| Compound | Space group | Case | Functional | Bulk modulus [GPa] | experimental value |
|---|---|---|---|---|---|
| Ga₃In₂P₅ | R3m | - | SevenNet-l3i5 (machine-learned potential) | 61 | - |
| Al₄LuCaGe₄ | P2/m | - | SevenNet-0 (machine-learned potential) | 61 | - |
| bismuth orthovanadate (BiVO₄) | Cmmm | - | PET-OMat-S (machine-learned potential) | 147 | BiVO4 (C2/c): bulk modulus 150 GPa |
| TiPbSr₂O₆ | P4mm | - | SevenNet-l3i5 (machine-learned potential) | 57 | - |
| Nb₂SrBaO₆ | P4/mmm | - | MACE-MPA-0 (machine-learned potential) | 163 | - |
| TlYO₃ | R32 | - | r²SCAN+D3(BJ) | 143 | - |
| SnSi₅N₈ | R-3m | - | PET-OMat-S (machine-learned potential) | 253 | - |
| Ga₂InP₂As | P3m1 | - | GFN1-xTB (tight binding) | 66 | - |
| Ga3PAs2 | P3m1 | on the lattice of In3PAs2 | GFN1-xTB (tight binding) | 27 | - |
| Al₃Ga₃NAs₅ | Pmm2 | - | GFN1-xTB (tight binding) | 66 | - |
| fluorite CdF2 | Fm-3m | - | LDA+U | 128 | bulk modulus 100.53 GPa (fluorite, 295 K, isothermal, ultrasonic pulse) |
| Ga₂BAs₃ | P3m1 | - | CHGNet 0.3.0 (machine-learned potential) | 79 | - |
| alpha-germanium(II) telluride | R3m | - | DFT (PBE) | 33 | bulk modulus 49.9 GPa |
| Hf₂SrBaO₆ | Fm-3m | - | DFT (PBEsol) | 175 | - |
| ZnSiS3 | R3c | - | MACE-MPA-0 (machine-learned potential) | 57 | - |
| wurtzite CdTe | P63mc | started as wurtzite | DFT (PBEsol) | 42 | CdTe (cubic, F-43m): bulk modulus 42.4 GPa (298 K) |